formula; space group; method; remark; formation enthalpy [eV/atom]
TiW2N3; I4/mmm, no. 139; WC; doubtful: it includes the strain energy of another functional's geometry; -0.6
NaAgSc2Te4; P4/mmm, no. 123; PET-OMAD-S (machine-learned potential); -; -0.8